{"compound": "amorphous In-Ga oxide (In:Ga = 1:2)", "system": "Ga atom (bonded to 4 O; 2.95 Å from the defect) at an O vacancy holding two H (charge +2; as one H on metal and a hydroxyl; the missing O was bonded to 3 Ga; nearest metals Ga at 2.0 Å, Ga at 2.1 Å, Ga at 2.3 Å, Ga at 2.8 Å and Ga at 3.1 Å)", "method": "DFT (r2SCAN)", "remark": "such values missed their lab check; a learned potential made the glass; the sign means little, as η is near 1", "quadrupole coupling C_Q of ⁷¹Ga [MHz]": -18.4, "field-gradient asymmetry η": 1}
{"compound": "a-GaZnO (Ga:Zn = 2:1)", "system": "Ga atom (bonded to 4 O; 3.72 Å from the defect) at an O vacancy (charge 0; the missing O was bonded to 3 Ga; nearest metals Ga at 1.4 Å, Ga at 1.5 Å, Ga at 2.8 Å, Ga at 3.4 Å and Ga at 3.6 Å)", "method": "HSE06 on r2SCAN geometries", "remark": "such values missed their lab check; a learned potential made the glass; includes a lasting rearrangement of the glass", "quadrupole coupling C_Q of ⁷¹Ga [MHz]": 15.2}
{"compound": "amorphous In-Ga-Zn oxide (In:Ga:Zn = 2:3:1)", "system": "Ga atom (bonded to 4 O; 3.83 Å from the defect) at interstitial H (charge -1; as H on metal; nearest metals Ga at 1.9 Å, In at 1.9 Å, Ga at 3.0 Å, Ga at 3.2 Å and Ga at 3.3 Å)", "method": "DFT (r2SCAN)", "remark": "such values missed their lab check; a learned potential made the glass; usually not the lowest form at this charge", "quadrupole coupling C_Q of ⁷¹Ga [MHz]": 9.2, "field-gradient asymmetry η": 0.05}
{"compound": "a-InGaO (In:Ga = 1:5)", "system": "Ga atom (bonded to 5 O; 3.68 Å from the defect) at an O vacancy holding one H (charge -1; as H on metal; the missing O was bonded to 1 In and 2 Ga; nearest metals Ga at 1.7 Å, In at 1.9 Å, Ga at 2.1 Å, Ga at 3.1 Å and Ga at 3.6 Å)", "method": "DFT (r2SCAN)", "remark": "such values missed their lab check; a learned potential made the glass; metals trap two of the electrons, and in HSE06 such forms are almost never as stable as charge +1", "quadrupole coupling C_Q of ⁷¹Ga [MHz]": -12.5, "field-gradient asymmetry η": 0.78}
{"compound": "a-GaZnO (Ga:Zn = 5:1)", "system": "Ga atom (bonded to 4 O at 1.83 to 1.87 Å) (the 2nd highest in coupling of 3 such), pristine, quenched model 7", "method": "DFT (r2SCAN)", "remark": "such values missed their lab check; a learned potential made the glass", "quadrupole coupling C_Q of ⁷¹Ga [MHz]": -8.7, "field-gradient asymmetry η": 0.29}
{"compound": "Ga2O3 (amorphous)", "system": "Ga atom (bonded to 4 O at 1.84 to 1.86 Å) (the lower in coupling of 2 such), pristine, quenched model 7", "method": "DFT (r2SCAN)", "remark": "such values missed their lab check; a learned potential made the glass", "quadrupole coupling C_Q of ⁷¹Ga [MHz]": 10.7, "field-gradient asymmetry η": 0.60}
{"compound": "amorphous oxide with a metal composition of In:Ga:Zn = 1:4:1", "system": "Ga atom (bonded to 4 O at 1.81 to 1.87 Å) (the highest in coupling of 3 such), pristine, quenched model 6", "method": "DFT (r2SCAN)", "remark": "such values missed their lab check; a learned potential made the glass", "quadrupole coupling C_Q of ⁷¹Ga [MHz]": -7.1, "field-gradient asymmetry η": 0.74}